Computed values

A sheet of TiSn3Se8 (+1.5% uniaxial strain in its plane, at right angles to a shortest lattice vector, other dimensions held) was studied in DFT-HSE06, where its nearest-neighbor distance averaged over all atoms equals 2.649 Å, its thickness t measured between outermost atomic centres equals 3.143 Å, its minimum first-shell distance around Ti equals 2.587 Å and its longest Ti–neighbour distance in the first coordination sphere equals 2.618 Å.
germanium carbide (P6_3/mmc) was studied in vdW-DF2, where its lowest zone-center optical phonon frequency (negative if imaginary) equals 35.87 cm-1.
V2MoGe (Ama2) was studied in SevenNet-0 (machine-learned potential), where its modulus of rigidity (Hill average) equals 56.05 GPa, its polycrystalline Young's modulus (Hill) equals 153.6 GPa, its Poisson's ratio from the Hill-averaged bulk and shear moduli equals 0.370, its polycrystalline P-wave velocity equals 5.845 km s⁻¹, its transverse wave speed cT in a polycrystalline solid equals 2.655 km s⁻¹ and its Debye temperature from elastic constants equals 368.7 K.
Y6As2SbBi3 (C2/m) (under 2 GPa pressure) was studied in PET-MAD-S 1.6 (machine-learned potential), where its mean atomic volume equals 28 A^3/atom.
Within MACE-MPA-0 (machine-learned potential), Sn2InTe4 (P2/m) is found to have a K0 of 23 GPa.
Within M05-2X, AuInS2 (P4_2/m) is found to have a calculated bandgap of 6.1 eV.
Fe2Co2Cu5Au3 (Cm) (on the lattice of Fe2Co2Ni5Au3) was studied in HISS, where its density of states within about 0.4 eV of the Fermi energy equals 0.229 states/eV per atom, its spin polarization near EF equals -14.19 % and its maximum local spin moment equals 3.399 μB.
In2Ga2Te3Se3 (Cm) was studied in evGW@r²SCAN, where its calculated direct band gap equals 1.271 eV.
Within r²SCAN+D3(BJ)-ATM, Sn2Zn3Te2O3 (P1) is found to have a conduction-band effective mass of 0.36 m_e.
Within DFT-HSE06, MgPbSnTe3 (P3m1) (under uniaxial strain of +3% in the [0001] direction, other dimensions fixed) is found to have a calculated bandgap of 0.4 eV.
Within CHGNet 0.3.0 (machine-learned potential), GeTeF6 (R-3) (under 5 GPa pressure) is found to have a mean atomic volume of 14 A^3/atom.
Pb2Ge3C (Cm) was studied in LAK, where its calculated bandgap equals 0.0 eV.
CsRbBr2I4 (R-3m) was studied in DFT-r2SCAN, where its mean atomic volume equals 45 A^3/atom.
CuAg3Al3 (R3m) was studied in EAM (force field), where its modulus of rigidity (Hill average) equals 33.37 GPa, its polycrystalline Young's modulus (Hill) equals 90.64 GPa, its elastic constant C11 equals 164.8 GPa, its elastic constant C12 equals 87.36 GPa, its elastic constant C13 equals 75.63 GPa and its elastic constant C33 equals 152.9 GPa.
InAl2N3 (Amm2) was studied in DFT-HSE06, where its calculated bandgap equals 2.7 eV.
Within DFT-r2SCAN, ZrScZn4 (P63mc) is found to have a density of states within about 0.4 eV of the Fermi energy of 0.875 states/eV per atom, a modulus of rigidity (Hill average) of 60.91 GPa, a polycrystalline Young's modulus (Hill) of 152.5 GPa, an elastic constant C11 of 185.4 GPa, an elastic constant C12 of 69.28 GPa and an elastic constant C13 of 56.94 GPa.